Calculated properties

amorphous In-Ga-Zn-O (In:Ga:Zn = 3:2:1), O atom (of a hydroxyl; neighbours Ga at 1.87 Å (which has 4 O), In at 2.18 Å (6 O); H at 1.028 Å; 1.03 Å from the defect) at interstitial H (charge +1; as a hydroxyl; nearest metals Ga at 2.3 Å, Zn at 2.5 Å, Ga at 2.7 Å, In at 2.7 Å and Ga at 3.0 Å) by r2SCAN with half a core hole (remark: such values missed their lab check; a learned potential made the glass) => chemical shift of the O K absorption edge onset vs. the same atom with the defect absent 1.54 eV, O K-edge XAS centroid shift vs. the same atom in the defect-free structure 1.64 eV
amorphous ternary oxide containing indium and gallium in a mole ratio of 1 to 5, O atom (neighbours Ga at 1.87 Å (which has 4 O), Ga at 1.97 Å (4 O), In at 2.27 Å (5 O), In at 2.47 Å (6 O); 1.48 Å from the defect) at an O vacancy (charge +2; the missing O was bonded to 3 Ga; nearest metals Ga at 1.6 Å, Ga at 2.0 Å, Ga at 2.1 Å, In at 2.9 Å and Ga at 3.6 Å) by r2SCAN with half a core hole (remark: such values missed their lab check; a learned potential made the glass) => chemical shift of the O K absorption edge onset vs. the same atom with the defect absent 0.27 eV, O K-edge XAS centroid shift vs. the same atom in the defect-free structure -0.35 eV
amorphous In-Ga-Zn-O (In:Ga:Zn = 2:3:1), O atom (neighbours Ga at 1.88 Å (which has 4 O), In at 2.13 Å (5 O), In at 2.17 Å (6 O); 2.78 Å from the defect) at an O vacancy (charge +2; the missing O was bonded to 2 In, 1 Ga and 1 Zn; nearest metals In at 2.0 Å, Zn at 2.0 Å, In at 2.4 Å, Ga at 2.6 Å and Ga at 3.6 Å) by r2SCAN with a full core hole (remark: such values missed their lab check; a learned potential made the glass) => chemical shift of the O K absorption edge onset vs. the same atom with the defect absent -0.41 eV, O K-edge XAS centroid shift vs. the same atom in the defect-free structure -0.12 eV
amorphous In-Ga-Zn-O (In:Ga:Zn = 1:4:1), O atom (neighbours Ga at 1.85 Å (which has 4 O), In at 2.06 Å (4 O), Zn at 2.06 Å (4 O); 3.37 Å from the defect) at an O vacancy (charge +2; the missing O was bonded to 1 In, 1 Ga and 1 Zn; nearest metals Ga at 2.0 Å, Zn at 2.3 Å, In at 2.8 Å, Ga at 3.1 Å and Zn at 3.1 Å) by LAK with a full core hole on r2SCAN geometries (remark: such values missed their lab check; a learned potential made the glass; includes a lasting rearrangement of the glass) => chemical shift of the O K absorption edge onset vs. the same atom with the defect absent -0.05 eV, O K-edge XAS centroid shift vs. the same atom in the defect-free structure -0.42 eV